First-principles data

Na₂Co(SeO₄)₂·2H₂O (P1̄) by r2SCAN+U => stiffness matrix element C45 0.1 GPa, stiffness matrix element C46 -0.1 GPa, stiffness matrix element C56 3.3 GPa
MnCl₃ (C2/c) by r2SCAN+U+rVV10 => hole mass 18° off [101̄] 6.9 mₑ, hole mass 14° off [101] 21 mₑ, hole effective mass along [010] 23 mₑ